{"compound": "cobalt zinc boride (Co3ZnB2)", "space_group": "C2/m", "method": "the RPA on the volume (on r²SCAN's orbitals)", "V_RPA [Å3/atom]": 9.25}
{"compound": "yttrium molybdenum oxide (Y2MoO6)", "space_group": "I-42m", "method": "G0W0@r²SCAN, before the exciton", "computed Eg (G0W0, no excitonic correction) [eV]": 5.86}